Simulation summary

| crystal | space group | case | theory | remark | result |
|---|---|---|---|---|---|
| RuPt2Sb2As2Te2 | Pbca | - | hybrid DFT (HSE06) | - | calculated lowest direct bandgap 0.58 eV; calculated SOC-corrected band gap 0.36 eV |
| GaInLi2Si2Te2Se6 | P1 | - | hybrid DFT (HSE06) | - | calculated VBM–CBM gap 2.79 eV |
| Fe2NiAsTe2 | P21/m | (001) facet | DFT (r2SCAN) | - | r²SCAN adsorption energy of OH 1.42 eV |
| PtSbPo | P213 | - | DFT (r2SCAN) | - | mass density 11.52 g cm⁻³; energy relative to the most stable decomposition products 66 meV atom⁻¹; cohesive energy (E_coh) 3.81 eV/atom; Fermi-level density of states 0.44 per eV per atom |
| TaTiN2 | P-6m2 | (10-12) facet | DFT (r2SCAN) | - | surface energy γ 2.75 J/m2 |
| VO2F | Cc | (110) facet | r²SCAN+rVV10 | may be polar | surface energy γ 0.52 J/m2 |
| KVO3 | Pbcm | (120) surface | DFT (r2SCAN) | - | surface energy γ 0.27 J/m2 |
| Ga4Mg2O2S5Cl2 | P3m1 | - | r²SCAN+rVV10 | - | mean atomic volume 19.5 Å³ per atom |
| Al2PbO4 | Ama2 | (110) facet | DFT (r2SCAN) | - | surface energy γ 1.28 J/m2 |
| Sc2Y2CsGeS4 | R-3m | - | DFT (r2SCAN) | - | magnetic moment per atom 0.00 μ_B/atom |
| Zr2CN4 | P21/c | - | DFT (r2SCAN) | - | formation energy -1.19 eV/atom |
| Sm3Si2B12 | Cmmm | - | DFT (r2SCAN) | 4f moments left out | magnetic moment per atom 0.00 μ_B/atom |
| NdNi4In | F-43m | (110) surface, no spin | DFT (r2SCAN) | - | E_vac − EF 3.92 eV |
| NaTi4S8 | F-43m | (210) surface | DFT (r2SCAN) | - | E_vac − EF 5.46 eV |
| VP2O7 | Fdd2 | - | DFT (r2SCAN) | - | formation energy -2.40 eV/atom |
| Hf9RbN10 | P-3m1 | - | DFT (r2SCAN) | - | mass density 12.25 g cm⁻³; cohesive energy (E_coh) 7.08 eV/atom; Fermi-level density of states 0.16 per eV per atom |